According to WC, the (110) surface of Ti3Ge (Cmcm) (10.0 Å film) has a work function of 3.50 eV. At the PBEsol level, a (101) slab of NiTi2 (approx. thickness: 14 Å, orientation: {310} (parent cubic basis), substitution: Sc for outermost Ti) shows a work function of 2.84 eV.